Simulation summary

Pt3S2 (R32) / r2SCAN meta-GGA / DOS within ~0.2 eV of E_F: 0.350 states/eV per atom
Ta3N2 (R-3c, rhombohedral) / HISS+SOC / DOS within ~0.2 eV of E_F: 0.323 states/eV per atom
HfV2N (P4/nmm, tetragonal) / WC / DOS within ~0.2 eV of E_F: 0.868 states/eV per atom
HfZrMoIr (F-43m, cubic) / GGA-PBEsol / DOS within ~0.2 eV of E_F: 0.831 states/eV per atom / Fermi-surface average of v_F: 3.887 10⁵ m/s / Voigt–Reuss–Hill shear modulus: 88.49 GPa / Hill Young's modulus E_H: 231.4 GPa / elastic stiffness constant C11: 347.8 GPa / elastic stiffness constant C12: 126.2 GPa
L10 AuCu (P4/mmm) / GW (G0W0@PBE) / DOS within ~0.2 eV of E_F: 0.305 states/eV per atom
Ti3HfCN3 (I4mm, tetragonal) / AM05 / DOS within ~0.2 eV of E_F: 0.354 states/eV per atom
Mg3AlN3 (P4/mmm) / TPSS / DOS within ~0.2 eV of E_F: 0.392 states/eV per atom
TiAg (P4/mmm) / OFR2 / DOS within ~0.2 eV of E_F: 1.297 states/eV per atom / Fermi-surface average of v_F: 3.704 10⁵ m/s
Cu3Au-type TiIr3 / HSEsol / DOS within ~0.2 eV of E_F: 0.477 states/eV per atom / Fermi-surface average of v_F: 5.857 10⁵ m/s
YRuIr (Imma) / GGA-PBEsol / DOS within ~0.2 eV of E_F: 0.953 states/eV per atom / Voigt–Reuss–Hill shear modulus: 64.01 GPa / Hill Young's modulus E_H: 173.7 GPa / ν_VRH: 0.356 / longitudinal sound speed in the polycrystalline material: 4.856 km s⁻¹ / transverse elastic wave velocity in the polycrystal: 2.293 km s⁻¹
aluminium phosphide (P-6m2, hexagonal) / GGA-PBEsol / DOS within ~0.2 eV of E_F: 0.313 states/eV per atom / Fermi-surface average of v_F: 11.46 10⁵ m/s / ΔE relative to the ZB phase: 409.0 meV/atom
Mg2Pd3Ga (P-3m1, trigonal), on the lattice of Mg2Pd3Sn / r2SCAN+D3(BJ)-ATM / DOS within ~0.2 eV of E_F: 0.389 states/eV per atom